formula	case	theory	remark	rhodium-oxygen distance in the transition-state geometry, for the bond that forms [Å]	Rh–O distance at the saddle point, shorter of two bonds broken by the reaction [Å]	Rh-O interatomic distance at the saddle point, longer of two bonds the reaction breaks [Å]	lower bound on the magnitude of the transition-state imaginary frequency [1/cm]
Rh(111) with 1.0 O per nm² on its terrace	etch step *Rh + *O → RhO(g) (the Rh is an adatom, and takes O from the terrace), 0.99 nm² cell	r2SCAN+rVV10	r2SCAN+rVV10's magnetism here may be an artefact	2.32	2.01	2.25	166